DFT results

Within r²SCAN, NaZrSe2 (R-3m, rhombohedral) is found to have an energy of formation of -1.54 eV/atom.